## ferroelectric orthorhombic HfO2, carbon–vacancy complex (C_O–v_O), charge +3, spin 1/2, on the O site with 3 Hf at a mean 2.10 Å and the O site with 4 Hf at a mean 2.18 Å, about C1 symmetry, nucleus: Hf with 7 O at 2.03 to 2.26 Å, 4.72 Å from the atom with the most spin
r2SCAN on HSE06 geometries results
remark: the electron may be partly the host's own; the isotropic part lacks core polarization
isotropic hyperfine coupling constant of ¹⁷⁷Hf: 14.6 MHz
dipolar ¹⁷⁷Hf hyperfine coupling constant T (A∥ = a_iso + 2T): 0.75 MHz